DFT results

V_{Y}^0 (site 3 of 3) in In2Sc2Y3N7 (Imm2) (28-atom cell) was studied in r2SCAN (remark: doubtful: the moment doesn't fit the electron count, so bands are partly filled on this k-mesh), where its net spin magnetisation per cell equals 2.764 Bohr magnetons and its largest on-site spin moment equals 0.468 Bohr magnetons.
Within HISS, FeTa(110) (Pm-3m) (6.4 Å film) is found to have a computed Eg of 0.00 eV.
A (110) film of Y2ZnIn (about 8 Å thick) was studied in r2SCAN (remark: doubtful), where its near-Fermi-level density of states (DOS, window half-width ≈ 0.2 eV) equals 0.820 states/eV per atom.
Within MACE-MPA-0+D3(BJ) (machine-learned potential), In_{Si} in CdLi2SiO4 (Pmn2_1) (1 in 4) is found to have a substitution energy E_sub of 6.77 eV.
W6Ta5Hf(001) (Immm) (20.5 Å film) was studied in HISS, where its near-Fermi-level density of states (DOS, window half-width ≈ 0.2 eV) equals 0.776 states/eV per atom.
Within LDA, Hg_{Au} (next to 2 Au, 3 In and 4 Sb) in In3Au4Sb (Pmm2) (25% Hg) is found to have a near-Fermi-level density of states (DOS, window half-width ≈ 0.4 eV) of 0.382 states/eV per atom.
Ag3Pt2 (P4_2/m) was studied in EAM (force field), where its C44 equals 67.03 GPa, its ν (Hill average) equals 0.358, its polycrystalline longitudinal sound velocity equals 3.550 km s⁻¹, its S-wave velocity of the polycrystalline material equals 1.671 km s⁻¹ and its elastic Debye temperature θD equals 223.3 K.
Ru7Ta6(10-11) (R-3m) (4.4 Å film) was studied in HSE06, where its near-Fermi-level density of states (DOS, window half-width ≈ 0.2 eV) equals 0.797 states/eV per atom.
The (110) surface of Mg3ZrPt2 (Pmc21) (11.2 Å film) was studied in r²SCAN+SOC (remark: doubtful: it includes the strain energy of another functional's geometry), where its surface energy γ equals 1.51 J/m^2.
In_{Rh} in RhIrLa2P2O2 (P-4m2) (1 in 4) was studied in r²SCAN+rVV10, where its near-Fermi-level density of states (DOS, window half-width ≈ 0.4 eV) equals 0.382 states/eV per atom.
Sb_{S} (site 1 of 2) in Ga2SrS4 (Cccm) (1 in 32) was studied in HSE06, where its lattice constant a equals 6.064 Å, its lattice parameter b equals 10.54 Å, its cell length c equals 10.65 Å, its average nearest-neighbor distance at the 2-coordinate dopant site equals 2.597 Å and its relative variation of the volume per atom equals 1.306 %.
Ta_{Nb} (next to 4 C and 2 N) in NbTi3C2N2 (Pm) (1 in 4) was studied in SCAN+rVV10, where its near-Fermi-level density of states (DOS, window half-width ≈ 0.4 eV) equals 0.342 states/eV per atom.
Within r2SCAN, MoVPt2Se8 (P2) (remark: doubtful) is found to have a near-Fermi-level density of states (DOS, window half-width ≈ 0.4 eV) of 0.304 states/eV per atom, a spin polarization near the Fermi level of -27.27 % and a largest on-site spin moment of 1.535 Bohr magnetons.
A neutral H interstitial in SrMo2Si2C (P4/mmm) (24-atom cell) was studied in N12, where its near-Fermi-level density of states (DOS, window half-width ≈ 0.4 eV) equals 0.490 states/eV per atom.
Cu_{Sc}^0 in Al3Cu2CoZrSc2 (Amm2) (36-atom cell, from the pure elements) was studied in r2SCAN, where its defect formation enthalpy ΔHf equals 1.97 eV.
Within r2SCAN, L12 Ru3Nb is found to have a lattice constant a of 3.871 Å, a ρ_calc of 11.34 g/cm³, a mean distance to the closest neighbouring atom of 2.737 Å and an average distance from Nb to its 12 nearest neighbors of 2.737 Å.